First-principles data

Within r2SCAN, Au1 K2 O6 Pu1 in I4/mmm is found to have a magnitude of the spin contribution to the plutonium magnetic moment in the presence of SOC of 0.92 μ_B.

Within r²SCAN+U, Al3 Fe1 O8 Zn2 in R-3m is found to have a Pugh's ductility index (B/G) of 2.02, a v_l of 8.38 km/s, a shear-wave speed c_s of 4.57 km/s, an average acoustic velocity of 5.10 km/s, a Debye temperature (Θ_D) of 711 K and a lower limit of lattice thermal conductivity of 2.1 W/(m·K).